Simulation summary

| formula | symmetry | case | method | remark | result |
|---|---|---|---|---|---|
| clean Ge(111)-(2×2) with adatoms | - | reaction GeH3SiH3(g) → GeH2SiH3* + H* (dissociative adsorption; GeH2SiH3 goes to the Ge rest atom and H to the Ge adatom) at an adatom and the nearest rest atom (bare Ge and bare Ge), 1.66 nm² supercell | r2SCAN+rVV10 | - | difference in zero-point energy between the transition state and the adsorbed state -0.06 eV; ZPE correction to the apparent activation barrier, measured from the separated reactants -0.06 eV; zero-point vibrational energy (ZPVE) correction to the adsorption energy of the reactant before it reacts 0.01 eV; change in zero-point energy from the separated reactants to the product 0.01 eV |
| amorphous InGaZnO_x (In/Ga/Zn molar ratio 10/1/1) | - | O atom (bonded to 3 In; 1.79 Å from the defect) at interstitial H (charge +1; as a hydroxyl; nearest metals Zn at 2.5 Å, In at 2.8 Å, In at 2.9 Å, In at 3.0 Å and In at 3.0 Å) | r2SCAN | such values missed their lab check; a learned potential made the glass; the structure isn't a minimum in HSE06; includes a lasting rearrangement of the glass | ¹⁷O quadrupolar coupling constant C_Q -3.96 MHz; quadrupolar asymmetry 0.67 |
| gaseous InCl3(NH3) | - | name: amminetrichloroindium | G0W0@ωB97X-D3(BJ)//ωB97X-D3(BJ) | not checked against measurements | BE of occupied level 2 (levels counted from the highest, degeneracies grouped) 11.4 eV; BE of occupied level 3 (levels counted from the highest, degeneracies grouped) 11.6 eV; BE of occupied level 4 (levels counted from the highest, degeneracies grouped) 12.5 eV; BE of occupied level 5 (levels counted from the highest, degeneracies grouped) 13.4 eV; BE of occupied level 6 (levels counted from the highest, degeneracies grouped) 15.8 eV; BE of occupied level 7 (levels counted from the highest, degeneracies grouped) 19.2 eV |
| hafnium silicate | I4_1/amd | complex of interstitial hydrogen and a titanium dopant on a hafnium site, charge 0, spin 1/2, about C1 symmetry, nucleus: Ti with 8 O at 2.03 to 2.33 Å, part of the defect and with the most spin | PBEsol on HSE06 geometries | transition-metal guests' couplings missed their lab check; much of the isotropic part may be the PAW potential's error; the orbital term is left out, and may be large | isotropic part of the ⁴⁷Ti hyperfine tensor 38.6 MHz |
| α-alumina | R-3c | complex of interstitial copper and a lanthanum dopant on an aluminum site, charge +3, spin 1, about C1 symmetry, nucleus: O with 1 Cu at 1.92 Å and 4 Al at 1.93 to 2.14 Å, 1.92 Å from the atom with the most spin | DD-PBE0 on HSE06 geometries | the sign means little, as η is near 1 | ¹⁷O NQCC -3.34 MHz |
| (101) surface of α-cristobalite SiO2 with 4.9 Q³ silanols/nm² | - | band of the bend of OH bonded to Zn (one mode per cell) at the reacting site before the step Zn-O-H* + HfCl4 → Zn-O-HfCl3* + HCl (earlier: ZnMe2 binds at O-H and loses Me as CH4, then H2O replaces the grafted group's Me with OH, releasing CH4), 1.6 nm² surface cell | r2SCAN+rVV10 | such values missed their lab check in r2SCAN+rVV10 | vibrational frequency in the harmonic approximation 791 cm-1; harmonic band position after H → D exchange 593 cm-1 |
| calcium oxide | Fm-3m | fully relaxed (001)[110] shear deformation | r2SCAN | this method missed its lab check | theoretical shear strength at the first true-stress peak 13.6 GPa; ideal-strength-to-shear-modulus ratio 0.171 |
| zinc-blende gallium arsenide | F-43m | complex of an arsenic-site vacancy and a zinc dopant on a gallium site, charge -1, spin 1/2, about Cs symmetry, nucleus: Ga with 3 As at 2.49 Å, with the most spin | HSE06 | this charge is never the stable one; the isotropic part lacks core polarization | gallium-69 hyperfine parameter along the principal axis of weakest coupling 2137 MHz; middle principal value of A(⁶⁹Ga) by magnitude 2137 MHz; largest-magnitude principal value of the ⁶⁹Ga hyperfine tensor 2342 MHz |
| Os adatom on Au(100) | - | - | transition-state theory on PBEsol with r2SCAN+rVV10's prefactor | the same calculation in r2SCAN+rVV10 missed its lab check on barriers; the adatom is metastable, as it's lower once it enters or rearranges the surface; the prefactor is assumed, and may be tenfold off; only a scale, as the barrier is under 3 kT | single-path rate of place exchange between adatom and surface atom at 250 °C 2.5e+11 s⁻¹; single-path rate of place exchange between adatom and surface atom at 400 °C 4.5e+11 s⁻¹ |
| amorphous HfO2 surface with F at an areal density of 6.7 atoms/nm² | - | O atom (bonded to H and C; donating an H bond to F) of intact adsorbed HCOOH, areal coverage of 0.84 per square nanometer | HSE06 ΔSCF on r2SCAN+rVV10 geometries | not checked against measurements; one small patch, and a learned potential made the glass; the surface is metastable, as it has a lower form; at best metastable, as a reacted form is lower; a bond of the surface opens; less sure, as electrons probably drifted into a level that the hole pulls down | O 1s core-level shift (CLS) from the O with H and C as bonded neighbors in an isolated HCOOH molecule -0.76 eV |
| near-interface N_O in an a-HfO2/a-InGa3Zn2O8 stack | - | d = 2.3 Å from interface 1 into a-InGa3Zn2O8, first shell 2 Ga / 1 In | HISS | one site in one model; includes a wider rearrangement of the stack; not converged with the cell's size; its depth differs with its charge; the same calculation in HSE06 missed its lab check | (+5/+4) charge transition level above the a-InGa3Zn2O8 VBM 1.36 eV |
| rutile germanium dioxide | P4_2/mnm | molybdenum dopant on a germanium site, net magnetization 2 μB (q = 0), 3 μB (q = -1) | HSE06 | - | mass-weighted atomic displacement between the relaxed 0 and -1 charge states 0.86 amu^½ Å; peak atomic displacement for the 0/-1 charge-state pair 0.07 Å |
| Ru | P63/mmc | Si-N pair (Si on Ru's site and interstitial N), 96-site supercell, 1.70 Å apart, sharing no host neighbours, N beside 4 Ru | r2SCAN | - | closest N-Ru contact 1.93 Å |
| oxygen vacancy in amorphous In–Ga–Zn–O (In:Ga:Zn = 4:1:1) | - | 174-atom model no. 5 | HSE06 + transition-state theory with r2SCAN prefactors | a learned potential made the glass; not checked against measurements; a lower path may be missing | log10 of the pre-exponential factor of the diffusion coefficient in cm²/s, q = +2, from 100 to 400 °C -0.6 |
| yttrium oxide | Ia-3 | bixbyite structure, uniaxial tension along [100], other stresses relaxed | r2SCAN | - | transverse strain ε_[010] under an applied tensile strain of 1% -0.3 %; transverse strain ε_[010] under an applied tensile strain of 2.5% -0.8 %; transverse strain ε_[010] under an applied tensile strain of 5% -1.6 %; transverse strain ε_[010] under an applied tensile strain of 7.5% -2.3 %; transverse strain ε_[010] under an applied tensile strain of 10% -3.0 %; transverse strain ε_[010] under an applied tensile strain of 12.5% -3.6 % |
| clean Cu2O(111) | - | surface Cu atom (bonded to H and O; 0.9 Å below the adsorbate-free surface's top heavy atom) beside reacted SiH2(NEt2)2 (split into C8H21N2Si (on Cu and O) and H (on Cu)), areal coverage of 0.81 per square nanometer | r2SCAN ΔSCF on r2SCAN+rVV10 geometries | its lab check passed, but had no case like this; another termination may be more stable; the surface is metastable, as it has a lower form; includes a rearrangement of the slab; its calibration, in a metal, may not carry over; other products may be lower; less sure for a transition metal in a compound | Cu 2p3/2 BE (vs. E_vac of the adsorbate-free surface, one-point calibration to experiment) 937.87 eV |
| (0001)-oriented wurtzite-phase ZnO, surface-hydroxylated to 5.6 bridging OH groups/nm² | - | C atom (bonded to O and Mo; one of 5 alike) of intact adsorbed Mo(CO)6, areal coverage of 0.92 per square nanometer | PBEsol ΔSCF on r2SCAN+rVV10 geometries | not checked against measurements; the slab has an unscreened polarization field; a bond of the surface opens | core-level C 1s binding-energy shift relative to C bonded to O and Mo in gaseous hexacarbonylmolybdenum -3.66 eV |
| gaseous SeH(SMe) | - | name: hydrido(methanethiolato)selenium | G0W0@ωB97X-D3(BJ)//ωB97X-D3(BJ) | not checked against measurements | BE of occupied level 8 (levels counted from the highest, degeneracies grouped) 22.8 eV; BE of occupied level 9 (levels counted from the highest, degeneracies grouped) 24.9 eV |
| amorphous Ga-Zn mixed oxide with a molar Ga-to-Zn ratio of 1:5 | - | O atom (bonded to 1 Ga and 2 Zn; 2.87 Å from the defect) at an O vacancy holding one H (charge -1; as H on metal; the missing O was bonded to 1 Ga and 3 Zn; nearest metals Zn at 1.6 Å, Zn at 2.2 Å, Zn at 2.2 Å, Ga at 2.3 Å and Zn at 3.3 Å) | r2SCAN | such values missed their lab check; a learned potential made the glass; it may ionize in a larger cell; metals trap two of the electrons, and in HSE06 such forms are almost never as stable as charge +1 | ¹⁷O quadrupolar coupling constant C_Q 4.79 MHz; quadrupolar asymmetry 0.75 |
| 4H-silicon carbide | P6_3mc | complex of interstitial fluorine and a magnesium dopant on a silicon site, at the k site of Si, total magnetic moment 1 μ_B for q = 0 and 0 μ_B for q = -1 | HSE06 | the carrier changes its orbital on the way; such barriers missed their lab check, and real ones can be far lower | Marcus barrier height for electron trapping at the defect with charge 0 1.36 eV; nonradiative hole capture barrier in the Marcus approximation, charge state -1 before capture 0.22 eV |
| amorphous In-Ga mixed oxide with a molar In-to-Ga ratio of 2:1 | - | O atom (bonded to 2 In and 1 Ga at 1.86 to 2.17 Å), sample 6, generated by quenching, no defect introduced | r2SCAN | such values missed their lab check; a learned potential made the glass | ¹⁷O quadrupolar coupling constant C_Q 4.58 MHz; quadrupolar asymmetry 0.53 |
| the reaction Rh(acac)(CO)2* → Rh(CH3C(O)CHC(CH2)O)(CO)2* + H* on Rh(211) precovered with 11.2 B per nm² | - | 1.78 nm² cell, acac: acetylacetonate | RPBE//rev-vdW-DF2 | the surface itself rearranges | activation energy from the adsorbed reactant 0.89 eV |
| isolated Ge adatom on fully H-terminated diamond(111), one H per top C atom | - | - | r2SCAN+rVV10 | - | shortest adatom–H bond length at the global-minimum site 2.01 Å; adatom height at the lowest-energy site, relative to the outermost atom of the clean surface 2.02 Å; Bader charge at the lowest-energy site -0.06 e; adatom spin moment magnitude (Hirshfeld) at the preferred adsorption site 1.74 μ_B |
| rock salt GaN with Fe on 4.17% of the cation sites | - | stress-free, one quasi-random Ga46Fe2N48 cell | r2SCAN+rVV10 | - | mean net Bader charge of Ga 1.76 e; mean net Bader charge of Fe 1.62 e; mean net Bader charge of N -1.76 e |